AlH2SI3 (space group P2_1, no. 4) (gap: G0W0) was studied in the Bethe-Salpeter equation (on r2SCAN's bands), where its BSE binding energy of the lowest singlet exciton equals 0.799 eV, its energy offset ΔE of the lowest optically bright exciton from the lowest singlet state equals 31 meV, its splitting between the lowest singlet and the first non-dark singlet equals 31 meV, its total oscillator strength density of the lowest-lying bright exciton equals 0.24 per nm³, its lowest bright exciton oscillator strength for optimally polarised light equals 0.7 per nm³ and its E(S1) − E(T1) equals 248.8 meV.
Within the Bethe-Salpeter equation (on r2SCAN's bands), Ba3PdO4 (space group Pmmm, no. 47) is found to have a BSE binding energy of the lowest singlet exciton of 0.551 eV, an E(S1) − E(T1) of 334.8 meV and a splitting between the lowest singlet and the first non-dark singlet of 551 meV.